Computed values

## In2Te, (110) film, about 12 Å thick
PBEsol results
N(E) within ~0.2 eV of E_F: 0.360 states/eV per atom

## CaCu3SiGe3O12 (R-3, rhombohedral)
LDA results
remark: doubtful: it includes the strain energy of another functional's geometry
formation energy referenced to the Im-3 phases of CaCu3Ge4O12 and CaCu3Si4O12: 7.271 meV atom⁻¹